Computed values

Q: What does PET-OMat-S (machine-learned potential) give for SnAuLa (P63mc) (under biaxial strain of +2% in the (0001) plane, other dimensions fixed)?
A: The softest optical mode frequency at q = 0 (negative if unstable) is 48.47 cm-1.

Task: estimate the PET-OMat-S (machine-learned potential) result for Ru7Mo (Cmm2).
Answer: softest optical mode frequency at q = 0 (negative if unstable) 121.0 cm-1

Task: estimate the HSE06 result for Ga4AlP5 (I-4).
Answer: softest optical mode frequency at q = 0 (negative if unstable) 119.9 cm-1

Task: estimate the HSE06 result for Mo4Ti (R-3m).
Answer: softest optical mode frequency at q = 0 (negative if unstable) 213.2 cm-1

Q: What does PBEsol give for AlHg2CuS4 (I-42m)?
A: The softest optical mode frequency at q = 0 (negative if unstable) is 42.59 cm-1.

Task: estimate the HSE06 result for Cu2Pt3 (R-3m).
Answer: softest optical mode frequency at q = 0 (negative if unstable) 42.87 cm-1

Q: What does PET-MAD-S 1.6 (machine-learned potential) give for Mo5Ta3 (Cmmm)?
A: The softest optical mode frequency at q = 0 (negative if unstable) is 116.1 cm-1.

Q: What does r2SCAN give for MgZn3S2Se2 (R-3m)?
A: The softest optical mode frequency at q = 0 (negative if unstable) is -50.42 cm-1.

Q: What does LDA give for Ga2ZrSi (P4/mmm)?
A: The softest optical mode frequency at q = 0 (negative if unstable) is -139.0 cm-1.

Task: estimate the PBEsol result for Ti3Te2Se (R32) (on the lattice of Zr3Te2Se).
Answer: softest optical mode frequency at q = 0 (negative if unstable) 78.23 cm-1

Task: estimate the PBEsol result for W2TaHfC4 (Cmmm).
Answer: softest optical mode frequency at q = 0 (negative if unstable) -55.82 cm-1

Q: What does r2SCAN give for C16 Zr2Ni (I4/mcm)?
A: The softest optical mode frequency at q = 0 (negative if unstable) is 122.9 cm-1.